Computed values

crystal & space group & functional & result \\
\hline
KGaSb4 & Pnma & r2SCAN+rVV10 & electron mass (along b) 0.085 m_e; electron mass (along a) 0.11 m_e; electron mass (along c) 3.2 m_e \\
C11H9Cl2N3O4 & P-1 & r2SCAN+rVV10 shifted to the HSE06 gap & refractive index at long wavelengths 1.84; electronic permittivity 3.40; refractive index at 589 nm 2.10; birefringence at long wavelengths 0.564; birefringence at 589 nm 0.881; onset of direct absorption at 1 per μm 2.17 eV \\
Na2DyMoO4(PO4) & Ibca & r2SCAN shifted to the HSE06 gap & refractive index at long wavelengths 1.74; electronic permittivity 3.02; refractive index at 589 nm 1.76; birefringence at long wavelengths 0.045; birefringence at 589 nm 0.048; Abbe number 39 \\
RbK2Bi & Fm-3m & r2SCAN+rVV10 & electrons per atom (filled shells, Rb 4p) 6.0; band centre from the valence band top (filled shells, Rb 4p) -12.78 eV; electrons per atom (filled shells, K 3p) 6.0; band centre from the valence band top (filled shells, K 3p) -14.79 eV; electrons per atom (filled shells, Bi 6s) 1.8; band centre from the valence band top (filled shells, Bi 6s) -8.96 eV \\